Simulation summary

crystal & symmetry & system & theory & remark & result \\
\hline
loss of one H atom from adsorbed SiH₂CH₃ to the Ni(111) surface, leaving SiHCH₃* and H* & - & - & RPBE//rev-vdW-DF2 & not checked against measurements & reaction energy with each species adsorbed separately -0.28 eV \\
Mo₃Al & Pm-3n, no. 223 & off-stoichiometric, +0.2 at.% Mo & RPBE + transition-state theory with r²SCAN vibrations & the same calculation in r2SCAN missed its lab check on diffusion in compounds; a lower path may exist & local Arrhenius slope at 300 °C, as an activation energy, of the net-transport (not tracer) diffusivity of Mo 4.69 eV; log₁₀ of the Mo diffusivity for net mass transport (not the tracer diffusivity) in cm²/s at 100 °C -63.3; log₁₀ of the Mo diffusivity for net mass transport (not the tracer diffusivity) in cm²/s at 300 °C -41.2; log₁₀ of the Mo diffusivity for net mass transport (not the tracer diffusivity) in cm²/s at 400 °C -35.1 \\
reaction Ti(CH3CH(CH3)O)(NH2)* → Ti(CH3CH(CH3)O)* + NH2* on N/Ti-terminated TiN(100) & - & - & rev-vdW-DF2 & - & Ti-N bond length in the transition state (breaking bond) 3.22 Å; abs(ν_imag) at the TS, rigid slab 78 1/cm; net Bader charge on the adsorbate in the activated complex -0.30 e; ΔZPE‡ (forward) -0.01 eV \\
In-Zn-O in the amorphous phase (In:Zn at. ratio 5:1) & - & In atom (bonded to 6 O; 3.93 Å from the defect) at interstitial H (charge -1; as H on metal; nearest metals In at 1.9 Å, In at 1.9 Å, In at 2.1 Å, In at 3.0 Å and In at 3.2 Å) & r2SCAN & not checked against measurements; a learned potential made the glass; usually not the lowest form at this charge; without the cell's charged background, about 0.2 eV higher per unit of positive charge; with the core hole its sign may differ & initial-state In 1s core-level binding energy shift relative to the In average in the defect-free film -0.04 eV; initial-state In 1s core-level binding energy shift relative to the same atom in the defect-free structure -0.15 eV \\
single Ru atom adsorbed on W(110) precovered with a (2×1) half monolayer of O in threefold hollows & - & - & RPBE & the same calculation in r2SCAN+rVV10 missed its lab check on metal adatoms; the adatom is metastable, as it's lower once it enters or rearranges the surface & E_ads (vs. isolated atom, negative = bound) -4.427 eV \\
reaction MoO2(acac)2* + O* → MoO2(CH3C(O)CHC(CH2)O)(acac)* + OH* on Mo(111) & - & acac: acetylacetonate & harmonic transition-state theory on rev-vdW-DF2 & this method missed its lab check on barriers & log₁₀(k1/s⁻¹), forward step, per site with θ = 1 for each adsorbed reactant, T = 200 °C 6.2; log₁₀(k1/s⁻¹), forward step, per site with θ = 1 for each adsorbed reactant, T = 300 °C 7.3; log₁₀(k1/s⁻¹), forward step, per site with θ = 1 for each adsorbed reactant, T = 400 °C 8.1; log10 kb (s⁻¹ per site, unit coverages) at 300 °C 1.5 \\
a-InGaZnO₄ (6.9 OH/nm²) & - & C atom (bonded to 3 H and C; one of 2 alike) of intact adsorbed AlMe2(OiPr), coverage 0.86 × 10¹⁴ cm⁻² & PBEsol ΔSCF on r²SCAN+rVV10 geometries & its lab check passed, but had no case like this; one small patch, and a learned potential made the glass; the surface is metastable, as it has a lower form; a bond of the surface opens & C 1s XPS binding energy referred to the vacuum level of the surface before adsorption and calibrated to a single measured peak 289.38 eV \\
Nd-doped polar orthorhombic Hf₀.₅Zr₀.₅O₂ (Pca2₁) with Nd on 12.5% of cation sites and charge-compensating vacancies on 3.12% of O sites & - & stress-free, one Hf₁₄Zr₁₄Nd₄O₆₂ SQS, monodomain, 1 = long axis, 3 = polarization direction with fluorite as the nonpolar reference & r2SCAN & not checked against measurements & elastic constant C11 301 GPa; elastic constant C22 358 GPa; elastic constant C33 362 GPa; elastic constant C23 128 GPa; elastic constant C13 105 GPa; elastic constant C12 131 GPa \\
gas-phase reaction InH3(py) → InH3 + pyridine & - & py: pyridine & a collision-limit estimate on ωB97M(2)//PBE0-D3(BJ) & not checked against measurements & log10 of an upper bound on the high-pressure rate constant in s⁻¹ at 200 °C 7.9; log10 of an upper bound on the high-pressure rate constant in s⁻¹ at 300 °C 9.5; log10 of an upper bound on the high-pressure rate constant in s⁻¹ at 400 °C 10.7 \\
stack of amorphous HfO2 on amorphous SiO2 (model 2) & - & int. 1 & HISS & one small model of the interface; the same calculation in HSE06 missed its lab check & EV(a-HfO₂) − EV(a-SiO₂) 1.03 eV; conduction band edge offset between amorphous HfO₂ and amorphous SiO₂ (positive when the HfO₂ edge is lower) 1.16 eV \\
Al on W's site in amorphous Ru46W28N26 & - & mean over sites & r2SCAN & not checked against measurements; a learned potential made the glass; some hops end in hardly any well; only 1 site gave a value; sites were chosen for an easy hop of the host's atom & vacancy exchange barrier with a neighboring W vacancy 0.31 eV; Q − Q_self for the vacancy hop, with W as the self-diffusing atom (barrier difference less binding) -1.12 eV \\
P + Mn system (two neutral atoms in free space) & - & for the lowest-energy unrestricted determinant found & scalar-relativistic ωB97M-V & unlike r2SCAN's & net number of unpaired electrons at 1.2 Å 4; net number of unpaired electrons at 1.3 Å 2; net number of unpaired electrons at 1.5 Å 2; net number of unpaired electrons at 1.6 Å 2; net number of unpaired electrons at 1.8 Å 2 \\
beta-Si3N4 & P63/m & Be on Si's site, charge -2, no free-carrier scattering, 1e20 defects/cm³ & PBEsol (partly with r²SCAN force constants) + T-matrix and Boltzmann transport & the same calculation in r2SCAN missed its lab check on dopants that give free carriers; the defect's scattering is probably a little low; the change in the bonds probably reaches beyond the atoms calculated; this method makes the pure crystal's conductivity far too high & mean phonon-defect scattering rate τ⁻¹ at a frequency of 2 THz 0.18 ns⁻¹; mean phonon-defect scattering rate τ⁻¹ at a frequency of 3 THz 1.2 ns⁻¹; mean phonon-defect scattering rate τ⁻¹ at a frequency of 4 THz 1.8 ns⁻¹; mean phonon-defect scattering rate τ⁻¹ at a frequency of 6 THz 14 ns⁻¹; mean phonon-defect scattering rate τ⁻¹ at a frequency of 8 THz 45 ns⁻¹; mean phonon-defect scattering rate τ⁻¹ at a frequency of 12 THz 60 ns⁻¹ \\
anatase TiO2 & - & (101) film at +3% biaxial strain, space group C2/m & r²SCAN+rVV10 & not checked against measurements & strain energy relative to the unstrained cell 54.6 meV per formula unit; average in-plane stress (tensile positive) 8.1 GPa \\
free-standing HfO₂ slab (parent phase: polar orthorhombic Pca21, orientation: (001), cation layers: 4) & - & polar axis [001], no adsorbates, faces labeled by the initial (as-cut) polarization direction & r²SCAN+rVV10 & not checked against measurements; the film left that phase as it relaxed, and what it became depends on the search; the k-mesh can miss a band edge & ionisation energy EI on the P+ side 7.24 eV; IP on the negative side of the polarization 7.24 eV; E_vac − E_CBM at the positive polar face 2.73 eV; electron affinity (EA) on the face with negative polarisation charge 2.73 eV; computed band-gap energy (counting any surface states) 4.50 eV \\
Ru(0001)-(2×2) with 0.25 ML of O in hcp sites & - & C atom (bonded to 3 H, and to 3 Ru of the surface) of intact adsorbed CH3, coverage 0.99 × 10¹⁴ cm⁻² & PBEsol ΔSCF on r²SCAN+rVV10 geometries & - & C 1s core-level binding energy (CLBE, Fermi-level reference, aligned to one measured peak) 284.01 eV \\
a-Al₂O₃ (7.2 OH/nm²) & - & reaction O-H* + Si(nPr)Cl3 → O-Si(nPr)Cl2* + HCl (Si(nPr)Cl3 = trichloro(propyl)silane), cell footprint 1.11 nm² & optB88-vdW//r²SCAN+rVV10 & not checked against measurements; one patch of a glass that a learned potential made; other bonds change too; the slab has a lower form & energy of the adsorbed products relative to the separated reactants -1.56 eV; reaction energy including product desorption, relative to the separated reactants -1.07 eV; reaction energy for desorption of the gaseous product 0.49 eV \\
Pd₅AlI₂ & I4/mmm, no. 139 & r²SCAN geometry & LAK & without dispersion, so weakly bound layers or chains may lie too far apart & average Fermi velocity 4.27 ×10⁵ m/s \\
Al-doped polar orthorhombic ZrO₂ (Pca2₁) with Al on 18.8% of cation sites and charge-compensating vacancies on 4.69% of O sites & - & stress-free, one Zr₂₆Al₆O₆₁ SQS, monodomain, 1 = long axis, 3 = polarization direction with fluorite as the nonpolar reference & r2SCAN & not checked against measurements; the polar phase is strongly distorted & piezoelectric strain constant d31 0.6 pm/V; piezoelectric strain constant d32 -2.8 pm/V; piezoelectric strain constant d15 0.7 pm/V; piezoelectric strain constant d24 21.2 pm/V \\
a-InGaZnO (In:Ga:Zn = 1:2:1) & - & Ga atom (bonded to 4 O at 1.81 to 1.92 Å) (the 3rd highest in coupling of 3 such), quenched sample no. 2, free of defects & LAK on r²SCAN geometries & such values missed their lab check; a learned potential made the glass; the sign means little, as η is near 1 & C_Q (e²qQ/h) of ⁷¹Ga -21.7 MHz \\
homonuclear pair of neutral lithium atoms in isolation & - & lowest electronic state found, relative to the separated-atom limit & scalar-relativistic Hartree-Fock & not checked against measurements & interatomic potential energy U(r) at r = 0.6 Å 29.75 eV; interatomic potential energy U(r) at r = 0.7 Å 18.83 eV; interatomic potential energy U(r) at r = 0.8 Å 12.58 eV; interatomic potential energy U(r) at r = 0.9 Å 8.900 eV; interatomic potential energy U(r) at r = 1 Å 6.649 eV; interatomic potential energy U(r) at r = 1.1 Å 5.194 eV \\
HfSi & Pnma, no. 62 & substitutional O (O_Si) in the off-centre configuration & RPBE & not checked against measurements & ΔEf relative to the most stable O site (Hf-rich limit set by E_f = 0 for a native defect) 0.00 eV; ΔEf relative to the most stable O site (Si-rich limit set by E_f = 0 for a native defect) 1.26 eV; formation energy relative to the most stable O site, at the midpoint of the chemical potential range 0.00 eV \\
Ir(111), with a quarter layer of O in fcc hollows (2×2) & - & surface Ir atom (bonded to H and 9 Ir; 1.2 Å below the adsorbate-free surface's top heavy atom) beside reacted pyridine (split into C5H4N (on Ir and O) and H (on Ir)), coverage 0.98 per nm² & r²SCAN on r²SCAN+rVV10 geometries & other products may be lower & Ir Bader charge (ground state) 0.01 e; QTAIM charge of Ir in the presence of the core hole, including the hole's charge -0.19 e \\
Mg/Hf co-substituted wurtzite AlN with cation-site fractions of 8.33% Mg and 8.33% Hf & - & (0001) film, biaxial strain ε = +1%, one Al₄₀Mg₄Hf₄N₄₈ quasirandom cell, no domain walls & LDA & not checked against measurements & elastic constant C11 335 GPa; elastic constant C12 135 GPa; elastic constant C13 121 GPa; elastic constant C33 260 GPa; elastic constant C44 110 GPa \\
a-SiO₂ (4.1 OH/nm²) & - & etch step (*O)SiF3 + HCOOH(g) → *OH + SiF3(OCHO)(g) (HCOOH breaking the last Si-O back bond; once the site has reacted with 2 HF), scission of the 1.60 Å bond at the Si with starting bonds Si-F 1.56, 1.57, 1.57 Å and Si-O 1.60 Å, in-plane cell area 1.45 nm² & r²SCAN+rVV10 & this method missed its lab check on barriers; a better way to the gas may need less; a higher saddle may lie on the way; one patch of a glass that a learned potential made; one site of one small amorphous model; the saddle covers only a later part of the step; the surface is metastable, as it has a lower form & overall Ea (max. rise from any state to a later one, incl. desorption) 1.30 eV \\
OSG network (SiCOH) of composition Si₂₂C₂₂O₃₃H₆₆ with as many CH3 groups as silicon atoms & - & reaction Si-CH3 + HCl → Si-Cl + CH4 of one molecule with one Si-CH3 bond, one representative site, d(Si–C) = 1.84 Å, attacked Si bound to 3 O + 1 C, leaving C to 3 H + 1 Si, ∠Si–C–X = 109°, 112°, 112° & PBE0-D3(BJ) on r²SCAN+rVV10 geometries & the glass is a bond-switching model & computed gamma-point energy gap of the simulation cell before exposure to the molecule 7.60 eV; computed cell bandgap at the Γ point with the molecule adjacent, prior to reaction 7.74 eV; computed Γ-point band gap of the cell at the transition state 6.64 eV; computed HOMO–LUMO gap of the product cell at Γ 7.66 eV \\
loss of Cl⁻ from LaFCl₂ on gas-phase electron attachment to leave neutral LaFCl & - & - & ωB97M-V//ωB97X-D3(BJ) & not checked against measurements & Eth (thermochemical, 0 K) 1.82 eV \\
gas-phase reaction Si(OCH3)3(CH2CH2CH3) + HOSiH2OSiH2OH → Si(OCH3)2(CH2CH2CH3)(OSiH2OSiH2OH) + CH3OH & - & second reactant: a molecular model of a pair of neighbouring silanols; surface modeled: silica & transition-state theory with Eckart tunneling on PW6B95-D3(BJ)//ωB97X-D3(BJ) & not checked against measurements; a proton relay through the neighboring OH wasn't searched, and can be far lower & decadic logarithm of the reaction rate constant in cm³ per molecule per second at 100 °C in the high-pressure limit -25.8; decadic logarithm of the reaction rate constant in cm³ per molecule per second at 200 °C in the high-pressure limit -24.1; decadic logarithm of the reaction rate constant in cm³ per molecule per second at 300 °C in the high-pressure limit -22.9; decadic logarithm of the reaction rate constant in cm³ per molecule per second at 400 °C in the high-pressure limit -22.0 \\
short-circuited metal-ferroelectric-metal capacitor of P4mm PbTiO₃(001) with SrO-terminated SrRuO₃(001) as the metal & - & 9 cation planes thick, ending in TiO2, cubic perovskite SrRuO3 strained to fit the film, abrupt single-domain model, polarity named as it started, at the interface that the polarization points toward & r²SCAN+rVV10 & not checked against measurements; the film lost most of its polarization as it relaxed & number of contacts from film Ti to electrode Sr, normalized by interface area 26.6 per nm²; minimum distance between Ti in the film and Sr in the electrode 3.36 Å; mean separation of film Ti and electrode Sr atoms in contact across the interface 3.36 Å; number of contacts from film Pb to electrode Sr, normalized by interface area 6.6 per nm²; minimum distance between Pb in the film and Sr in the electrode 3.93 Å; mean separation of film Pb and electrode Sr atoms in contact across the interface 3.93 Å \\
amorphous In-Ga-Zn oxide (In:Ga:Zn = 4:1:1) & - & O atom (bonded to 3 In and 1 Zn; 3.47 Å from the defect) at interstitial H (charge -1; as H on metal; nearest metals Zn at 1.8 Å, In at 1.8 Å, In at 2.8 Å, Ga at 2.9 Å and In at 3.0 Å) & r2SCAN & not checked against measurements; a learned potential made the glass; usually not the lowest form at this charge; without the cell's charged background, about 0.2 eV higher per unit of positive charge; with the core hole its sign may differ & initial-state O 1s core-level binding energy shift relative to the O average in the defect-free film 0.13 eV; initial-state O 1s core-level binding energy shift relative to the same atom in the defect-free structure -0.03 eV \\
a-WO₃ with 4.1 OH/nm² (W native oxide model) & - & reaction OH* + EtOH → OEt* + H2O (EtOH = ethanol), cell footprint 1.46 nm² & ωB97M-V//r²SCAN+rVV10 & r2SCAN+rVV10 missed its lab check on barriers; one patch of a glass that a learned potential made & activation barrier relative to the adsorbed state 1.41 eV; apparent barrier (transition state vs. separated reactants) 0.53 eV \\
amorphous In-Ga-Zn oxide (In:Ga:Zn = 1:3:6) & - & O atom (bonded to 1 Ga and 3 Zn; 3.30 Å from the defect) at an O vacancy holding two H (charge 0; as two H on metals; the missing O was bonded to 1 In, 1 Ga and 1 Zn; nearest metals Ga at 2.2 Å, Zn at 2.2 Å, In at 2.3 Å, Zn at 3.3 Å and Zn at 3.5 Å) & LAK on r²SCAN geometries & such values missed their lab check; a learned potential made the glass & nuclear quadrupole coupling constant C_Q of ¹⁷O -0.77 MHz \\